Calculated properties

ZrGaAl2 (space group #139) / SCAN / formation energy from the elements -0.55 eV per atom
NaAgTe (space group #216) / PET-MAD-S 1.6 (machine-learned potential) / formation energy from the elements -0.60 eV per atom
Po3Se2S4 (space group #1) / rVV10 / formation energy from the elements -0.08 eV per atom
SrIrCoB2 (space group #119) / DFT (PBEsol) / formation energy from the elements -0.45 eV per atom
InGaPBi (space group P3m1) / WC / formation energy from the elements -0.05 eV per atom
ordered AlP0.25Sb0.75 (space group #160) / optB86b-vdW (remark: doubtful: it includes the strain energy of another functional's geometry) / formation energy from the elements -0.22 eV per atom
Hf4NbWAl6 (space group #12) / MS-PBEl / formation energy from the elements -0.28 eV per atom
Rh2CuNi3 (space group #65) / PET-OMat-S (machine-learned potential) / formation energy from the elements 0.11 eV per atom
Sc2PdAg (space group #225) / vdW-DF2 / formation energy from the elements -0.59 eV per atom
BaNi2Sn2O7 (space group I4/mmm) / hybrid DFT (HSE06) (remark: not the ground state) / formation energy from the elements -1.80 eV per atom
SrZrPd2 (space group #123) / RPA@r2SCAN / formation energy from the elements -0.60 eV per atom
Li4CuNCl2 (space group #71) / DFT (r2SCAN) / formation energy from the elements -1.19 eV per atom